Calculated properties

OH-terminated amorphous SiO$_{2}$ (4.1 OH nm⁻²), surface O atom (bonded to Si, and to N of the adsorbate; 0.4 Å below the adsorbate-free surface's top heavy atom) beside reacted NH (turned into NH2 (with H from the slab, on O)), surface coverage 0.69 nm⁻²; r²SCAN on r²SCAN+rVV10 geometries (remark: one small patch, and a learned potential made the glass; the surface is metastable, as it has a lower form; other products may be lower); Bader charge on O in the ground state -1.01 e; final-state Bader charge of O, including the core-hole charge -0.55 e